Calculated properties

Within r²SCAN+D4, BaMg6Ag2Au2 (Amm2) is found to have an electronic DOS in a window of about ±0.4 eV centered on the Fermi energy of 0.486 states/eV per atom.

Within PBEsol+D3(BJ), infinite-layer SrCuO2 (P4/mmm) is found to have an electronic DOS in a window of about ±0.4 eV centered on the Fermi energy of 0.210 states/eV per atom.

Within r²SCAN+SOC, MgZr3Rh4 (R-3m) is found to have an electronic DOS in a window of about ±0.4 eV centered on the Fermi energy of 0.721 states/eV per atom.

A Co substitutional on Ni (Co_Ni) in half-Heusler TiNiSb (substituted fraction x = 1/8) was studied in LDA, where its electronic DOS in a window of about ±0.4 eV centered on the Fermi energy equals 1.282 states/eV per atom.

Within PBEsol, a neutral Ni vacancy (V_Ni) (site 2 of 3) in La2Ni3P4 (P-4m2) (36-atom host supercell) is found to have an electronic DOS in a window of about ±0.4 eV centered on the Fermi energy of 0.417 states/eV per atom.

A neutral La vacancy (V_La) (site 1 of 3) in La7Ir3 (P63mc) (40-atom host supercell) was studied in PBEsol, where its electronic DOS in a window of about ±0.4 eV centered on the Fermi energy equals 1.048 states/eV per atom.

A neutral vanadium vacancy (Vac_V) (4-fold site) in V3Mn2Al2 (R-3m) (28-atom host supercell) was studied in BLYP (remark: doubtful), where its electronic DOS in a window of about ±0.4 eV centered on the Fermi energy equals 0.867 states/eV per atom, its spin polarization near E_F equals -18.90 %, its total magnetization of the cell equals 7.465 Bohr magnetons and its maximum local spin moment equals 2.378 Bohr magnetons.

DyNiSb2 (P4/nmm) was studied in r2SCAN, where its electronic DOS in a window of about ±0.4 eV centered on the Fermi energy equals 1.278 states/eV per atom, its spin polarization near E_F equals -59.38 % and its maximum local spin moment equals 4.644 Bohr magnetons.

A neutral Sc antisite on the Ga site (Sc_Ga) (next to 8 Ga and 4 Hf) in ScHfGa6 (P4/mmm) (32-atom host supercell) was studied in v2-sregTM, where its electronic DOS in a window of about ±0.4 eV centered on the Fermi energy equals 0.380 states/eV per atom.

A Pb substitutional on Ta (Pb_Ta) in Ta2Nb2MoP5 (P-6m2) (substituted fraction x = 1/6) was studied in r²SCAN-L, where its electronic DOS in a window of about ±0.4 eV centered on the Fermi energy equals 0.365 states/eV per atom.

Within r²SCAN+SOC, a neutral Au-on-Ga antisite (5-fold site) in Ba2AuGa3Ge4 (P-4m2) (40-atom cell) is found to have an electronic DOS in a window of about ±0.4 eV centered on the Fermi energy of 0.308 states/eV per atom.

A neutral Sr vacancy (V_Sr) in Sr2Rh3AgSb4 (P-4m2) (30-atom host supercell) was studied in PBEsol, where its electronic DOS in a window of about ±0.4 eV centered on the Fermi energy equals 0.603 states/eV per atom.

Mn substituting for V in VW2Si6 (I4/mmm) (1 in 4) was studied in HSE06, where its electronic DOS in a window of about ±0.4 eV centered on the Fermi energy equals 0.154 states/eV per atom.

Within HSEsol, a Tl substitutional on In (Tl_In) in Sr2Pt4Zn3In (P-4m2) (substituted fraction x = 1/4) is found to have an electronic DOS in a window of about ±0.4 eV centered on the Fermi energy of 0.292 states/eV per atom.

A Ge substitutional on Ga (Ge_Ga) (6-fold site) in InGa3Al2Sb6 (P2) (substituted fraction x = 1/12) was studied in EV93, where its electronic DOS in a window of about ±0.4 eV centered on the Fermi energy equals 0.377 states/eV per atom.

Within HSE06, an In substitutional on Pd (In_Pd) (site 2 of 3) in La2Pd4Al3Si (P-4m2) (substituted fraction x = 1/16) is found to have an electronic DOS in a window of about ±0.4 eV centered on the Fermi energy of 0.486 states/eV per atom.

Within r2SCAN, As substituting for Cu in NiAs-type SnCu (P63/mmc) (1 in 16) is found to have an electronic DOS in a window of about ±0.4 eV centered on the Fermi energy of 0.342 states/eV per atom.

Within r²SCAN+SOC, Mg4La2RhAg (Amm2) is found to have an electronic DOS in a window of about ±0.4 eV centered on the Fermi energy of 0.568 states/eV per atom.

A Lu substitutional on Hf (Lu_Hf) in ordered Hf0.5Ti0.5Te2 (P2/m) (substituted fraction x = 1/4) was studied in optB88-vdW, where its electronic DOS in a window of about ±0.4 eV centered on the Fermi energy equals 0.383 states/eV per atom.

A Ta substitutional on Ti (Ta_Ti) in HfTiMoSi6 (P2) (substituted fraction x = 1/4) was studied in PBEsol, where its electronic DOS in a window of about ±0.4 eV centered on the Fermi energy equals 0.286 states/eV per atom.

Within HSE03, a neutral Al-on-Ti antisite in Ti3Ir2NiAl3 (P-62m) (27-atom cell) (remark: doubtful: the average over energy may be far from the value at the Fermi level itself, and can even change the other way) is found to have an electronic DOS in a window of about ±0.4 eV centered on the Fermi energy of 0.304 states/eV per atom.

Ga8As5N3 (I4/mmm) was studied in LDA, where its electronic DOS in a window of about ±0.4 eV centered on the Fermi energy equals 0.406 states/eV per atom.

Mo substituting for Mn in TaMnCo2 (Fm-3m) (1 in 8) was studied in PBEsol, where its electronic DOS in a window of about ±0.4 eV centered on the Fermi energy equals 0.820 states/eV per atom, its spin polarization near E_F equals 11.18 %, its total magnetization of the cell equals 44.36 Bohr magnetons and its maximum local spin moment equals 3.353 Bohr magnetons.

Within rev-vdW-DF2, an Ag substitutional on Cu (Ag_Cu) (next to 8 Al and 2 Ru) in RuIrCu2Al8 (P422) (substituted fraction x = 1/8) is found to have an electronic DOS in a window of about ±0.4 eV centered on the Fermi energy of 0.447 states/eV per atom.

Within r2SCAN, IrPd2Te6 (P-31m) is found to have an electronic DOS in a window of about ±0.4 eV centered on the Fermi energy of 0.372 states/eV per atom.

A neutral Ir vacancy (site 2 of 2) in Y2Ir4RhB4 (Fmmm) (33-atom cell) was studied in MS-B86bl, where its electronic DOS in a window of about ±0.4 eV centered on the Fermi energy equals 0.241 states/eV per atom.

Within r²SCAN-L, Zr2Ti4MoN7 (P-1) is found to have an electronic DOS in a window of about ±0.4 eV centered on the Fermi energy of 0.458 states/eV per atom.

A neutral Sb vacancy (V_Sb) in AuBi2Sb (R-3m) (28-atom host supercell) was studied in HSE06, where its electronic DOS in a window of about ±0.4 eV centered on the Fermi energy equals 0.413 states/eV per atom.

A Hf substitutional on Mo (Hf_Mo) (site 1 of 5) in TaWMo5 (I4mm) (substituted fraction x = 1/25) was studied in HSE03, where its electronic DOS in a window of about ±0.4 eV centered on the Fermi energy equals 0.406 states/eV per atom.

Within LDA, a Cl substitutional on P (Cl_P) (9-fold site) in MgCo6P4 (P-6m2) (substituted fraction x = 1/12) is found to have an electronic DOS in a window of about ±0.4 eV centered on the Fermi energy of 0.657 states/eV per atom.

MgHfBi (I4/mmm) was studied in HSE12, where its electronic DOS in a window of about ±0.4 eV centered on the Fermi energy equals 0.333 states/eV per atom.

Within r²SCAN+D3(BJ), Ta2CS2 (C2/m) is found to have an electronic DOS in a window of about ±0.4 eV centered on the Fermi energy of 0.241 states/eV per atom.